First-principles data

* HfO₂(1̄11) (monoclinic phase), bare surface modified by O → S exchange at 3.1 nm⁻², recoil ejection of S from the surface, topmost S, bonded to 2 Hf atoms of the slab, initial velocity along the outward normal, 1.31 nm² supercell, T = 0 K: r²SCAN molecular dynamics (remark: not checked against measurements) estimated kinetic energy remaining in the outward motion of S once free of the surface, given a recoil of 7.964 eV 0.24 eV, estimated kinetic energy remaining in the outward motion of S once free of the surface, given a recoil of 10.3 eV 2.77 eV